At the r²SCAN level, orthorhombic MgTi3N4 in #65 shows a shear elastic modulus of 199 GPa and a Young's modulus of 477 GPa.

At the r2SCAN+rVV10 level, orthorhombic SrNiSn4 in #63 shows a shear elastic modulus of 19 GPa and a Young's modulus of 52 GPa.